Calculated properties

[r2SCAN+rVV10] Y3MgC3 (space group Pmma): mean Bader charge (Y) = 1.67 e, mean Bader charge (Mg) = -0.17 e, mean Bader charge (C) = -1.62 e
[r2SCAN] YPd₂F₁₁ (space group I4/mcm, #140): mean Bader charge (Y) = 2.47 e, mean Bader charge (Pd) = 1.95 e, mean Bader charge (F) = -0.58 e
[r2SCAN] RbV5S8 (space group Cm): mean Bader charge (Rb) = 0.83 e, mean Bader charge (V) = 1.51 e, mean Bader charge (S) = -1.05 e
[r2SCAN] Ba₂Ni₂Ga (space group C2/c, #15): mean Bader charge (Ba) = 1.06 e, mean Bader charge (Ni) = -0.82 e, mean Bader charge (Ga) = -0.47 e